First-principles data

- rhombohedral CaSb$_2$SnO$_6$ in R3: PBEsol (remark: doubtful) orientationally averaged effective hole mass (harmonic average) 8.726 m_e
- cubic Mo$_3$Pb in Pm$\bar{3}$n: N12 near-Fermi-level density of states (DOS, window half-width ≈ 0.2 eV) 0.659 states/eV per atom
- hexagonal IrRh$_3$ in P$\bar{6}$m2: rSCAN near-Fermi-level density of states (DOS, window half-width ≈ 0.2 eV) 1.489 states/eV per atom, average Fermi velocity 4.109 10⁵ m/s
- tetragonal FeIr$_2$Rh in I$\bar{4}$m2, under 4 GPa pressure: LAK near-Fermi-level density of states (DOS, window half-width ≈ 0.2 eV) 0.646 states/eV per atom, average Fermi velocity 4.095 10⁵ m/s, spin polarization near the Fermi level 2.37 %, maximum local spin moment 3.325 Bohr magnetons
- Ba2MgCd3Ge4 in C222, -1% biaxial strain in the (001) plane: HSE06 volume 25 Å³ per atom
- rhombohedral Ge$_3$Si$_5$ in R3m, -1.6% uniaxial deformation along [0001]: optPBE-vdW volume 21 Å³ per atom
- tetragonal Rh$_2$PdZn$_3$ in P4/mmm, under 4 GPa pressure: PBEsol lowest q = 0 optical phonon frequency ν$_{opt}$ (minus sign if imaginary) 112.8 cm^-1
- monoclinic Cs$_2$Cd$_2$SSe$_2$ in C2/m, +2% (100) biaxial strain: evGW@r2SCAN theoretical E$_{gap}$ 3.0 eV
- monoclinic ZnCdH$_2$O$_2$F$_2$ in Pm: PBEsol volume 10 Å³ per atom
- tetragonal CaTiPt$_2$Al in I$\bar{4}$m2: r2SCAN volume 19 Å³ per atom
- B19 WIr, +1.6% (001) biaxial strain: r2SCAN+SOC near-Fermi-level density of states (DOS, window half-width ≈ 0.2 eV) 0.593 states/eV per atom, average Fermi velocity 5.348 10⁵ m/s, strain energy 17.32 meV per atom, average in-plane normal stress (+ tensile, − compressive) 11.34 GPa
- tetragonal TaNi$_3$Al$_2$ in P4/mmm: PBEsol near-Fermi-level density of states (DOS, window half-width ≈ 0.2 eV) 0.668 states/eV per atom, isotropically averaged Drude plasma energy 6.346 eV, intraband plasma energy for polarisation parallel to the basal plane 6.947 eV, Drude plasma energy ħω_p along the c axis 4.928 eV, ρ × λ (directional average) 6.855 10⁻¹⁶ Ω m², bulk resistivity × MFP, basal plane 5.674 10⁻¹⁶ Ω m²